Calculated properties

The (110) surface of CsAu2 (Pmma) was studied in r2SCAN+rVV10, where its work function equals 2.9 eV. Within r2SCAN+rVV10, La₃RuN₄F(101) (I4/mcm) is found to have a work function of 2.9 eV.